Crystal, Space group, Case, Theory, Remark, Dissociation barrier of adsorbed CO2 (RPBE) [eV], RPBE activation energy for CO2 dissociation from the gas phase [eV], RPBE energy of the CO2 dissociation transition state relative to the gas-phase molecule and clean surface [eV]
Sc2ZrS4, I4/mmm, (100) surface, RPBE, "on (100), next to Zr", 0.63, 0.56, 0.46